compound & space group & functional & mean layer spacing [Å] \\
\hline
SnSSe & C2/c & HSE06+D3 & 6.258 \\
InSbSn$_2$Te$_5$ & P2$_1$ & r²SCAN+rVV10 & 9.765 \\
HfSe$_2$TaTe$_2$ & Cm & r²SCAN+D3(BJ) & 6.539 \\
S$_2$Se$_4$Zr$_3$ & C2/m & r²SCAN+D3(BJ) & 6.109 \\
Ca2CdI6 & C2/m & HSE06+D3 & 7.168 \\
Hf$_3$S$_4$Te$_2$ & C2/m & r²SCAN+D3(BJ) & 6.580 \\
I$_4$MgV & P2/m & HSE06+D3 & 6.986 \\
BrRhTe & P2$_1$/m & HSE06+D3 & 7.387 \\
Ni2Se3S & C2/m & r²SCAN+D3(BJ) & 4.915 \\
Br$_6$CdMn$_2$ & C2/m & r²SCAN+rVV10 & 6.284 \\
ClIZr & C2/m & HSE06+D3 & 7.258 \\
MnS$_4$Ti & P2/m & r²SCAN+rVV10 & 5.882 \\